Simulation summary

compound & space group & case & method & remark & result \\
\hline
HfOsP & P-62m & - & DFT-PBEsol & not checked against measurements; the lattice has imaginary phonons at 295 K in one or more functionals & ballistic conductance per area (across the (0001) plane) 0.765 ×10¹⁵ S/m²; ballistic conductance per area (across the (10-10) plane) 0.289 ×10¹⁵ S/m²; ballistic conductance per area (across the (11-20) plane) 0.286 ×10¹⁵ S/m²; ballistic conductance per area (across the (10-11) plane) 0.654 ×10¹⁵ S/m²; ballistic conductance per area (mean over all planes) 0.488 ×10¹⁵ S/m² \\
CaCuSn & Imm2 & r2SCAN structure, axes a < c < b & DFT-r2SCAN & - & ballistic conductance per area (across the (111) plane) 0.347 ×10¹⁵ S/m² \\
HfOsGe & P-62m & - & DFT-r2SCAN & not checked against measurements; the lattice has imaginary phonons at 295 K in one or more functionals & ballistic conductance per area (across the (0001) plane) 0.754 ×10¹⁵ S/m²; ballistic conductance per area (across the (10-10) plane) 0.234 ×10¹⁵ S/m²; ballistic conductance per area (across the (11-20) plane) 0.233 ×10¹⁵ S/m²; ballistic conductance per area (across the (10-11) plane) 0.657 ×10¹⁵ S/m²; ballistic conductance per area (mean over all planes) 0.468 ×10¹⁵ S/m² \\